Calculated properties

compound  symmetry  functional  formation energy from the elements [eV/atom]  measured
ZnInAsS  No. 160  r²SCAN  -0.57  -
PbCuAsO4  P-1  r2SCAN+U  -1.33  -
Ba2Sr3Pd  Cmcm  r²SCAN  -0.21  -
ordered Mg0.25Hg0.5Cd0.25Te  No. 121  r²SCAN  -0.50  -
Fe3CrV4O16  No. 5  r2SCAN+U  -2.13  -
beta-MgMoO4  -  r²SCAN  -2.49  formation enthalpy -1400.1 kJ/mol (298 K)
Ca3Ni4Si4  No. 217  r²SCAN  -0.61  -
Hg2Ge2As3P  C2  r2SCAN+rVV10  0.01  -
Ga2Sb2C4N2H16Se7  C2/c  r2SCAN+rVV10  -0.32  -
Zr8C3N2  No. 166  r²SCAN  -1.15  -
K2CuSb  No. 63  HSEsol  -0.39  -
Zr3In2Al  No. 123  r²SCAN  -0.45  -
NaH2AsO4·H2O  No. 19  r²SCAN  -1.33  -
Ag2SeO4  No. 70  r2SCAN+rVV10  -0.57  formation enthalpy -396.22 kJ/mol (298 K)
Pd2HfIn  Fm-3m  r²SCAN  -0.74  -
Ba2BiO4  No. 139  r²SCAN  -2.23  -
ZnSnSbAs  No. 9  r2SCAN+rVV10  -0.15  -
MnIrO4  No. 109  r2SCAN+rVV10  -1.51  -
Cu2In2SiS6  C2  r²SCAN  -0.67  -
SrPd8Cu4  I4/mmm  r²SCAN  -0.23  -
chalcopyrite ZnSnAs2  No. 122  r2SCAN+rVV10  -0.25  formation enthalpy -58.6 kJ/mol
InGaSe3  No. 169  r²SCAN  -0.71  -
CdTl  P4/nmm  r2SCAN+rVV10  0.04  -
ordered Sr0.75Ca0.25TiO3  No. 6  HSE06  -3.27  -
Cu3VSe2S2  No. 35  r²SCAN  -0.66  -
chalcopyrite CdGeP2  -  r²SCAN  -0.17  formation enthalpy -97.2 kJ/mol
NiPd2Te2  No. 72  GGA-PBEsol  -0.34  -
BaMgScF7  P21/c  r2SCAN+U  -4.14  -
Ho10In3Bi3  No. 189  r2SCAN+rVV10  -0.72  -
CaSn2O3  No. 62  r2SCAN+rVV10  -2.04  -
Zr5BSb3  No. 193  r²SCAN  -0.89  -
AgZn2InTe4  No. 82  r²SCAN  -0.46  -